Computed values

According to DD-PBE0 on HSE06 geometries, a F-on-O substitution paired with a Mg-on-Hf substitution in ferroelectric orthorhombic HfO$_2$ (charge 0, spin 1/2, on the O site with 3 Hf at a mean 2.10 Å, about C1 symmetry, nucleus: Hf with 7 O at 2.02 to 2.27 Å, 2.27 Å from the atom with the most spin) (remark: this charge is never the stable one; the electron may be partly the host's own; the isotropic part lacks core polarization) has an A$_{iso}$(¹⁷⁷Hf) of -14.2 MHz and an axial part (A∥ − A$_{iso}$)/2 of the ¹⁷⁷Hf hyperfine tensor of -0.53 MHz.